When Al<sub>Hf</sub>–Va<sub>O</sub> in HfO<sub>2</sub> (Pca2<sub>1</sub>) is calculated with hybrid DFT (HSE06), the binding energy (positive if they attract) (Al_Hf(0) + v_O(+2) → Al_Hf–v_O(+2)) is 0.87 eV, the binding energy (positive if they attract) (Al_Hf(-1) + v_O(+2) → Al_Hf–v_O(+1)) is 1.24 eV, the binding energy (positive if they attract) (Al_Hf(-1) + v_O(+1) → Al_Hf–v_O(0)) is 0.85 eV, the binding energy (positive if they attract) (Al_Hf(-1) + v_O(0) → Al_Hf–v_O(-1)) is 0.31 eV and the binding energy (positive if they attract) (Al_Hf(-1) + v_O(-2) → Al_Hf–v_O(-3)) is -0.27 eV.